At the DFT (PBEsol) level, H3 Rb1 Zn1 (Pm-3m, cubic) shows a volume per atom of 12 Å³/atom.
At the LAK level, Ge2 S3 Sn1 (P3m1, trigonal) shows a calculated energy band gap of 0.2 eV.